Simulation summary

Q: What does r²SCAN-D4//ωB97X-D3(BJ) give for the gas-phase silylation SiHCl3 + SiHCl3 → SiHCl2SiCl3 + HCl (remark: not checked against measurements)?
A: The enthalpy of the singlet transition state relative to the separated reactants at 298 K is 250.9 kJ mol⁻¹.

Task: estimate the HSE06 result for oxygen interstitial in low-density a-InGaZnO4 with a density of 4.75 g cm⁻³ (at a site where it rests at charge 0 as a peroxide ion, with O bonded to Zn at 1.95 Å, In at 2.15 Å, and O bonded to Zn at 2.12 Å, In at 2.29 Å, In at 2.31 Å, Fermi level at the conduction band minimum, against ½O2) (remark: a learned potential made the glass; not checked against measurements, and a related check on crystals missed; one site in one model).
Answer: formation energy of the defect in the 0 charge state 0.96 eV and formation energy of the defect in the -2 charge state -1.16 eV

Task: estimate the r²SCAN+rVV10 result for di-sec-butylamine adsorbed on bare Cu(111) (undissociated, 0.67 molecules/nm²).
Answer: slab deformation energy 0.14 eV, ΔE_def of the adsorbate 0.23 eV, interaction energy between the deformed adsorbate and the deformed surface -1.72 eV and nonlocal dispersion component of E_ads -0.74 eV

Q: What does PBEsol give for the Sn cluster of 5 atoms on the hydroxylated α-Al2O3(0001) surface, with 15.3 bridging OH per nm² (lowest total energy among the structures sampled, no cluster-surface reaction) (remark: the same calculation in r2SCAN+rVV10 missed its lab check)?
A: The Eb/n relative to isolated adatoms (positive = attractive) is 1.62 eV and the fragmentation energy, N → 3 + 2 atoms, both fragments adsorbed is 3.05 eV.

Q: What does r2SCAN give for the Σ5 (210)[001] symmetric tilt grain boundary in rock-salt TiC (remark: not checked against measurements)?
A: The grain boundary formation energy is 2.34 J/m² and the Vxs/A is 0.08 Å.

Task: estimate the rev-vdW-DF2//r²SCAN+rVV10 result for the etch step HCl(g) → Cl (on 1 Al) + H (on 3 Al) (HCl breaking its H-Cl bond) on (111)-oriented aluminum with a clean surface (surface area of 1.10 nm² per cell) (remark: not checked against measurements).
Answer: activation energy from the adsorbed state 0.21 eV, ΔETS (relative to the separated reactants) 0.02 eV and barrier height for the reverse reaction 1.15 eV

Q: What does optB88-vdW//rev-vdW-DF2 give for the reaction Ru(Me-amd)2(CO)2* → Ru(Me-amd)2(CO)* + CO* on Ru(10-15) (Me-amd: N,N'-dimethylacetamidinate) (remark: the same calculation in rev-vdW-DF2 missed its lab check; DFT didn't follow the whole path)?
A: The activation barrier relative to the adsorbed reactant is 0.48 eV and the apparent activation energy relative to the gas-phase reactant is -5.06 eV.

Q: What does rev-vdW-DF2 give for Zr-substitutional Cr in freestanding ML 1T-ZrS2?
A: The preferred charge state when the Fermi level lies at the middle of the band gap is -1 e.

Task: estimate the transition-state theory on optB88-vdW//r²SCAN+rVV10 (no better than guessing on published processes) result for the initial uptake of MoF6 after the inhibitor aniline (100 Pa; a layer with a one-molecule gap in each cell wherever it stays) on bare W(110) versus amorphous Si3N4 with 4.3 NH2 and 4.3 NH per nm² (precursor at 10 Pa) (remark: r2SCAN+rVV10 missed its lab check on sticking probabilities; first steps on ideal surfaces, not a film's selectivity; one patch of a glass that a learned potential made; the limits are for a further step that takes 1 s or no time; the slab has a lower form; this approach missed its lab check on selectivity; uptake on W(110) is rough).
Answer: lower bound on log10(r_uptake on W(110) / r_uptake on Si3N4) at 550 °C 1.4 and orders of magnitude by which uptake on W(110) is faster than on Si3N4 at 550 °C, upper limit 2.4

Q: What does RPBE on rescaled r²SCAN geometries give for a free-standing 0.82 nm thick (110) film of RuSi (space group Pm-3m) (4 atomic layers, 300 K, current along [001]) (remark: not checked against measurements)?
A: The Sharvin conductance per unit width is 8.58 G₀/nm, the ballistic conductance per unit cross-sectional area is 0.798 ×10¹⁵ S/m², the area-normalized ballistic conductance relative to bulk is 1.80 and the conductivity relative to bulk at the same constant relaxation time is 1.08.

Task: estimate the rev-vdW-DF2 result for CH3NC* dissociation to CH2NC* + H* at the (111) surface of iridium (remark: not checked against measurements).
Answer: energy change of the surface reaction, each species adsorbed on its own 0.15 eV

Task: estimate the r2SCAN result for an O atom (neighbours Ga at 1.89 Å (which has 4 O), Ga at 1.95 Å (4 O), Ga at 2.11 Å (4 O), In at 2.38 Å (6 O); 2.81 Å from the defect) at an O vacancy (charge +1; the missing O was bonded to 2 In and 1 Ga; nearest metals Ga at 1.9 Å, In at 2.7 Å, Ga at 3.0 Å, Ga at 3.2 Å and In at 3.2 Å) in amorphous In-Ga-O with In:Ga = 1:2 (remark: not checked against measurements; a learned potential made the glass; it may ionize in a larger cell; this form is never the stable one in HSE06).
Answer: oxygen-17 isotropic hyperfine coupling (HFC) -88.0 MHz, principal ¹⁷O hyperfine coupling constant of smallest magnitude -77.0 MHz, principal ¹⁷O hyperfine coupling constant of intermediate magnitude -77.0 MHz and ¹⁷O HFC tensor principal value of greatest magnitude -110 MHz

Q: What does RPBE//rev-vdW-DF2 give for the reaction ZrI2* → ZrI* + I* on Si-terminated ZrSi2(021) (axes c < a < b) (remark: this method puts whole depositions too far uphill)?
A: The energy change of the surface reaction, each species adsorbed on its own is -0.11 eV.

Q: What does transition-state theory on r²SCAN+rVV10 give for the reaction Si-N + H2O → Si-OH + H-N of one molecule with one Si-N bond in amorphous phase of Hf2Si2O5N2 (at one 1.69 Å bond picked as typical, with the attacked Si bonded to 3 O and 1 N, and the leaving N to 2 Si and 1 Hf at angles of 121° and 139° to the bond) (remark: not checked against measurements; a learned potential made the glass; other bonds change too; may be several orders of magnitude too high; the search is unsure in glasses with a metal; the attacked bond doesn't fully break; no tunnelling or back reaction)?
A: The lg r at 25 °C (reaction frequency r per bond in s⁻¹, gas uptake equilibrated at 1 bar) is -28.6.

Task: estimate the HSE06 ΔSCF result for a Si atom (bonded to 3 O at 1.61 to 1.63 Å and 1 Si at 2.33 Å; 3.1 Å from the defect's centre; 0.6 Å into the amorphous SiO2 from the interface) at a Si dangling bond (backed by three O) (charge 0; spin moment 1 μB; 2.6 Å into the amorphous SiO2 from the interface) in a stack of model structure 2 for the SiO2-on-Si(001) system (remark: atoms' shifts narrowly missed their lab check; one small model of the interface; the mean of any spin-split line; the frozen core made Si's shifts 12% too large in test molecules).
Answer: Si 2p core-level shift (CLS) referenced to the same atom in the defect-free cell 0.00 eV

Q: What does r²SCAN+rVV10 give for the reaction O(surface) + 2 HF(g) → 2 F(surface) + H2O(g) on reconstructed fluorinated monoclinic HfO2(-111) surface bearing F, after replacement of 4.6 O atoms per nm² with 2 F each (surface area of 1.31 nm² per cell) (remark: not checked against measurements; a rebuilt layer, which a real surface needn't reach)?
A: The mean ΔE_rxn from zero up to this coverage is -1.36 eV and the average reaction energy from 3.1 per nm² to this coverage is -1.33 eV.

Q: What does RPBE//r²SCAN+rVV10 give for the etch step (*N)2(*NH)Si(OH) + HF(g) + HF(g) → (*N)2(*NH)SiF + HF(g) + H2O(g) (HF replacing OH, with a second HF as the proton's relay) on β-phase Si3N4 (0001) surface functionalized with OH at 6.0 groups/nm² and NH at 6.0 groups/nm² (simulation cell of 1.50 nm²) (remark: not checked against measurements; the surface is metastable, as it has a lower form)?
A: The E_rxn (non-interacting products minus non-interacting reactants) is -0.42 eV.

Task: estimate the RPBE//rev-vdW-DF2 result for adsorbed SiH3SiH2 on Mo(111) (remark: the same calculation in rev-vdW-DF2 missed its lab check; some starts fell apart, so it may be short-lived).
Answer: ΔE_form (ref. SiH4(g) and H2(g)) -2.09 eV

Q: What does r²SCAN + T-matrix and Boltzmann transport give for H on N's site in BN (space group F-43m) (charge +2, no free-carrier scattering, 1e20 defects/cm³) (remark: this method missed its lab check on dopants that give free carriers; the defect's scattering is probably a little low)?
A: The κph at T = 200 K is 624 W/m-K, the κph at T = 400 K is 284 W/m-K and the κph at T = 600 K is 232 W/m-K.

Q: What does HSE06 on r²SCAN geometries give for an O atom (bonded to 1 In, 1 Ga and 2 Zn; to 1 Ga and 2 Zn without the defect; 2.44 Å from the defect) at interstitial H (charge -1; as H on metal; nearest metals Ga at 1.6 Å, Ga at 2.4 Å, Zn at 2.4 Å, Zn at 2.9 Å and In at 3.2 Å) in amorphous In-Ga-Zn oxide (In:Ga:Zn = 5:1:6) (remark: such values missed their lab check; a learned potential made the glass; usually not the lowest form at this charge)?
A: The C_Q (e²qQ/h) of ¹⁷O is -3.46 MHz.

Task: estimate the HSE06 result for B hopping between interstitial positions in zircon-type hafnium silicate (path: the lowest for long-range travel along one line, charge -1) (remark: a rival form or path lies close; not checked against measurements).
Answer: activation volume for migration (positive when the barrier increases with pressure) -8.0 Å^3, rate of change of the diffusion barrier with equibiaxial tensile strain in the (001) plane 202 meV/%, (∂Em/∂ε)_min over orientations, uniaxial stress along [100], tension positive -14 meV/% and largest (most positive) strain coefficient of the migration energy among orientations, under uniaxial tension along [100] 207 meV/%

Q: What does r2SCAN give for cation-codoped polar orthorhombic ZrO2 containing Y (6.25% of cation sites) and Ta (6.25% of cation sites) (fully relaxed at zero stress, one Zr28Y2Ta2O64 special quasirandom structure, uniform switching path that exchanges the polar and spacer layers) (remark: the same calculation in r2SCAN+rVV10 missed its lab check; another path to the same state is lower; real films switch at far lower fields)?
A: The intrinsic coercive field from max. dE/dP along the path, forward switching is 10.2 MV/cm and the intrinsic Ec from the steepest slope of the path (backward) is 11.2 MV/cm.

Q: What does transition-state theory on r²SCAN+rVV10 give for bis(cyclopentadienyl)cobalt adsorbed on amorphous SiO2 with 4.1×10¹⁴ OH/cm² (cell footprint 1.45 nm², gas pressure set to 10 Pa) (remark: not checked against measurements; one patch of a glass that a learned potential made; the slab has a lower form)?
A: The log10 of the equilibrium fractional coverage by the intact molecule at 250 °C, ignoring reactions is -5.3.

Task: estimate the r²SCAN + Boltzmann transport with a constant mean free path result for monoclinic Bi2Ir (space group P21/c) (structure optimized with r2SCAN, axes chosen so that c > a > b) (remark: not checked against measurements; without dispersion, so weakly bound layers or chains may lie too far apart).
Answer: relative resistivity change in a transverse magnetic field (orbital effect, averaged over three axes, B times mean free path of 100 T nm) 4.1 %, relative resistivity change in a transverse magnetic field (orbital effect, averaged over three axes, B times mean free path of 1000 T nm) 190 %, ordinary (orbital) longitudinal magnetoresistance averaged over three axes at a field–mean-free-path product of 100 T nm 1.2 % and ordinary (orbital) longitudinal magnetoresistance averaged over three axes at a field–mean-free-path product of 1000 T nm 21 %